{"formula": "Hf4CN3", "sg": "Cmmm, no. 65", "case": "substitutional boron on the nitrogen site (B_N) (site 1 of 2), 16.7% B doping", "xc": "LDA", "density of electronic states g(E) within roughly 0.4 eV on either side of the Fermi level [states/eV per atom]": 0.230}
{"formula": "B2CTe", "sg": "R3m, no. 160", "case": "substitutional arsenic on the tellurium site (As_Te), 25% As doping", "xc": "PBE", "density of electronic states g(E) within roughly 0.4 eV on either side of the Fermi level [states/eV per atom]": 0.179}
{"formula": "zirconium titanium oxide (ZrTi2O)", "sg": "Cmmm, no. 65", "case": "substitutional tungsten on the zirconium site (W_Zr) (14-fold site), 25% W doping", "xc": "WC", "density of electronic states g(E) within roughly 0.4 eV on either side of the Fermi level [states/eV per atom]": 0.804}
{"formula": "thorium technetium silicide (ThTc2Si2)", "sg": "I4/mmm, no. 139", "case": "ε_biaxial = +1.6%, strain plane (001) in the ordered-cell basis", "xc": "r2SCAN", "density of electronic states g(E) within roughly 0.4 eV on either side of the Fermi level [states/eV per atom]": 0.828}